HSE06 gives the Ga vacancy (V_Ga) near the Al2O3/Ga-terminated GaAs(001) interface (depth 0.8 Å into GaAs from interface 1 (top cation-terminated GaAs(001)/Al2O3 interface), bonded to 2 As and 2 O) (remark: one site in one model; this method missed its lab check) an isotropic As-75 hyperfine coupling of the atom with the most spin (charge state 0) of 163.2 MHz.